Calculated properties

- (11-20) trigonal Mg3STe2 surface [P-3m1, no. 164], film thickness 4.0 Å: PBEsol mean distance to the nearest neighbour 2.553 Å, distance between the film's outermost nuclei 2.864 Å, shortest distance between two atoms 2.393 Å
- monoclinic ordered MoS0.5Se1.5 [Cm, no. 8], free-standing 2D crystal, 2 monolayers: PBE+D3(BJ) mean distance to the nearest neighbour 2.464 Å, height between the outermost atoms 9.688 Å, mean spacing of the layers 6.286 Å
- 2H-SnS2 [P-3m1, no. 164], free-standing 2D crystal, 1 monolayer: r2SCAN+D3(BJ) mean distance to the nearest neighbour 2.570 Å, height between the outermost atoms 2.931 Å, lattice constant a 3.656 Å
- (11-20) hexagonal TiSiC2 surface [P6_3mc, no. 186], film thickness 6.4 Å: PBEsol mean distance to the nearest neighbour 1.867 Å, distance between the film's outermost nuclei 5.050 Å, shortest distance between two atoms 1.800 Å
- GeBiSbTe4 [R3m], sheet, 1 layer: r2SCAN+rVV10 mean distance to the nearest neighbour 2.979 Å, height between the outermost atoms 11.18 Å, lattice constant a 4.252 Å
- SnGeSe2 [Pmc21], sheet, 3 layers: rVV10 mean distance to the nearest neighbour 2.677 Å, height between the outermost atoms 14.36 Å, mean spacing of the layers 5.759 Å
- (10-10) rhombohedral MgAg surface [R-3m, no. 166], film thickness 5.2 Å: LDA mean distance to the nearest neighbour 2.654 Å, distance between the film's outermost nuclei 3.430 Å, shortest distance between two atoms 2.597 Å
- TiNbO4, slab model of the (100) surface, ~10 Å thick ({110} of the parent tetragonal lattice), outermost O replaced by S: PBEsol mean distance to the nearest neighbour 2.005 Å, height between the outermost atoms 10.43 Å, distance from a replaced site to the nearest atom of the rest of the film 2.317 Å
- (100) monoclinic HfTiGe2Si2 surface [C2, no. 5], film thickness 8.8 Å: PBE mean distance to the nearest neighbour 2.602 Å, distance between the film's outermost nuclei 6.770 Å, shortest distance between two atoms 2.570 Å
- (11-20) trigonal ordered Mg0.5Zn0.5Te surface [P3m1, no. 156], film thickness 4.5 Å: PBE mean distance to the nearest neighbour 2.655 Å, distance between the film's outermost nuclei 2.838 Å, shortest distance between two atoms 2.599 Å
- CoAuSi2 [Pmn21], (100) surface, 3.5 Å film: PBE mean distance to the nearest neighbour 2.235 Å, distance between the film's outermost nuclei 2.404 Å, shortest distance between two atoms 2.136 Å
- (0001) hcp Gd surface [P6_3/mmc, no. 194], film thickness 5.8 Å: PBE mean distance to the nearest neighbour 3.412 Å, distance between the film's outermost nuclei 2.686 Å, shortest distance between two atoms 3.412 Å
- (100) tetragonal PdSi surface [P4/nmm, no. 129], film thickness 13.6 Å: PBE mean distance to the nearest neighbour 2.456 Å, distance between the film's outermost nuclei 11.69 Å, shortest distance between two atoms 2.413 Å
- rock-salt ScS [Fm-3m], (001) surface, 12.9 Å film: PBEsol mean distance to the nearest neighbour 2.521 Å, distance between the film's outermost nuclei 10.64 Å, shortest distance between two atoms 2.442 Å
- WGeSi, slab model of the (010) surface, ~8 Å thick ({001} of the parent tetragonal lattice), outermost Ge replaced by Pt: PBE mean distance to the nearest neighbour 2.634 Å, height between the outermost atoms 7.065 Å, distance from a replaced site to the nearest atom of the rest of the film 2.777 Å
- Fe2CoPd [P4/mmm], (110) surface, 3.9 Å film: PBE mean distance to the nearest neighbour 2.408 Å, distance between the film's outermost nuclei 1.952 Å, shortest distance between two atoms 2.329 Å